PBEsol run on Nb2SC MAX phase, N dopant on a C site, 1 of 8 replaced finished: near-Fermi-level density of states (DOS, window half-width ≈ 0.4 eV) = 0.467 states/eV per atom